Simulation summary

Calculations on a neutral Ta vacancy in TaSbO5 in C2/m (28-atom cell, from the pure elements) with LDA (remark: doubtful: it includes the strain energy of another functional's geometry) yield a formation enthalpy of 18.45 eV.

With PET-OMat-S (machine-learned potential), we obtain for a neutral Si-on-W antisite (Si_W) in α-tungsten disilicide (in the tungsten-rich limit, using a cell of 27 atoms) a formation enthalpy of 4.84 eV.